DFT results

* amorphous HfAl2O5, reaction Al-O + NH3 → Al-NH2 + H-O of one molecule with one Al-O bond, at one 1.82 Å bond picked as typical, with the attacked Al bonded to 5 O, and the leaving O to 3 Al at angles of 98° and 132° to the bond: rev-vdW-DF2 on r2SCAN+rVV10 geometries (remark: not checked against measurements; a learned potential made the glass; other bonds change too; the search is unsure in glasses with a metal) energy of the molecular precursor state relative to the gas-phase molecule plus the empty glass 1.64 eV
* hydrogenated amorphous silicon nitride (SiN:H) with 20% H (modelled as Si44N62H26), reaction Si-H + CH3OH → Si-OCH3 + H2 of one molecule with one Si-H bond, at one 1.47 Å bond picked for a low transition state, with the attacked Si bonded to 1 H and 3 N, and the leaving H to 1 Si: r2SCAN on r2SCAN+rVV10 geometries (remark: not checked against measurements; the glass is a bond-switching model) energy of the molecular precursor state relative to the gas-phase molecule plus the empty glass -0.56 eV
* OSG network (SiCOH) of composition Si32C16O48H32 whose bridging units are 25% CH2, reaction Si-C + H2O → Si-OH + H-C of one molecule with one Si-C bond, a single typical 1.87 Å bond between the attacked Si (bound to 2 O, 2 C) and the leaving C (bound to 2 H, 2 Si, angles to the bond 108°, 108°, 120°): r2SCAN+rVV10 (remark: not checked against measurements; the glass is a bond-switching model) energy of the molecular precursor state relative to the gas-phase molecule plus the empty glass -0.43 eV
* amorphous silicon oxycarbide with 9% C and no H (modelled as Si42C10O64), reaction Si-O + NH3 → Si-NH2 + H-O of one molecule with one Si-O bond, at one 1.66 Å bond picked as typical, with the attacked Si bonded to 3 O and 1 C, and the leaving O to 2 Si at an angle of 129° to the bond: r2SCAN on r2SCAN+rVV10 geometries (remark: not checked against measurements; the glass is a bond-switching model; other bonds change too) energy of the molecular precursor state relative to the gas-phase molecule plus the empty glass -0.44 eV
* amorphous Zr2Al2O7, reaction Al-O + H2O → Al-OH + H-O of one molecule with one Al-O bond, at one 1.81 Å bond picked for a low transition state, with the attacked Al bonded to 5 O, and the leaving O to 1 Al and 2 Zr at angles of 101° and 125° to the bond: r2SCAN on r2SCAN+rVV10 geometries (remark: not checked against measurements; a learned potential made the glass; other bonds change too; the search is unsure in glasses with a metal) energy of the molecular precursor state relative to the gas-phase molecule plus the empty glass 0.29 eV
* amorphous hydrogenated silicon-rich nitride (SiN:H) with 13 atomic percent hydrogen (simulation cell Si52N56H16), reaction Si-H + HF → Si-F + H2 of one molecule with one Si-H bond, H bound to 1 Si is displaced from Si with 1 H and 3 N ligands, at a single representative 1.47 Å bond: r2SCAN+rVV10 (remark: not checked against measurements; the glass is a bond-switching model) energy of the molecular precursor state relative to the gas-phase molecule plus the empty glass 0.15 eV
* a-SiC:H (42 at.% H, Si40C44H60), reaction Si-Si + H2O → Si-OH + H-Si of one molecule with one Si-Si bond, Si–Si scission at a site chosen as representative, 2.4 Å bond, target Si bound to 1 H, 1 C and 2 Si, leaving-group Si to 3 C and 1 Si at 89°, 111° and 119° to the cleaved bond: PBE0-D3(BJ) on r2SCAN+rVV10 geometries (remark: not checked against measurements; the glass is a bond-switching model) energy of the molecular precursor state relative to the gas-phase molecule plus the empty glass -0.45 eV
* amorphous Si36O75H6 cell representing SiO2 with one OH per six silicon atoms, reaction Si-O + HCl → Si-Cl + H-O of one molecule with one Si-O bond, a single typical 1.64 Å bond between the attacked Si (bound to 4 O) and the leaving O (bound to 2 Si, bond angle 132°): PBE0-D3(BJ) on r2SCAN+rVV10 geometries (remark: not checked against measurements; the glass is a bond-switching model; includes a lasting rearrangement of the glass) energy of the molecular precursor state relative to the gas-phase molecule plus the empty glass -0.24 eV
* borophosphosilicate glass with three B and two P to 14 Si (modelled as Si28B6P4O75), reaction Si-O + H2 → Si-H + H-O of one molecule with one Si-O bond, at one 1.62 Å bond picked as typical, with the attacked Si bonded to 4 O, and the leaving O to 2 Si at an angle of 143° to the bond: r2SCAN+rVV10 (remark: not checked against measurements; the glass is a bond-switching model) energy of the molecular precursor state relative to the gas-phase molecule plus the empty glass 0.01 eV
* porous organosilicate glass (SiCOH) with two methyl groups to three Si (modelled as Si27C18O45H54), reaction Si-CH3 + HCl → Si-Cl + CH4 of one molecule with one Si-CH3 bond, at one 1.84 Å bond picked for a low transition state, with the attacked Si bonded to O at 1.62, O at 1.62, O at 1.63 and C at 1.84 Å, and the leaving C to 3 H and 1 Si at angles of 111°, 111° and 112° to the bond: rev-vdW-DF2 on r2SCAN+rVV10 geometries (remark: not checked against measurements; the glass is a bond-switching model) energy of the molecular precursor state relative to the gas-phase molecule plus the empty glass -0.39 eV
* amorphous SiO2 of ordinary density, built by bond switching, reaction Si-O + HF → Si-F + H-O of one molecule with one Si-O bond, at one 1.62 Å bond picked as typical, with the attacked Si bonded to 4 O, and the leaving O to 2 Si at an angle of 157° to the bond: r2SCAN+rVV10 (remark: not checked against measurements; the glass is a bond-switching model) energy of the molecular precursor state relative to the gas-phase molecule plus the empty glass -0.38 eV
* glassy Al2SiO5, reaction Si-O + H2O → Si-OH + H-O of one molecule with one Si-O bond, at one 1.57 Å bond chosen for a low-energy saddle point, where the Si under attack has 4 O neighbours and the leaving O has 1 Si and 1 Al, its other bond lying at 147° to this one: PBE0-D3(BJ) on r2SCAN+rVV10 geometries (remark: not checked against measurements; a learned potential made the glass; other bonds change too; the search is unsure in glasses with a metal) energy of the molecular precursor state relative to the gas-phase molecule plus the empty glass -0.90 eV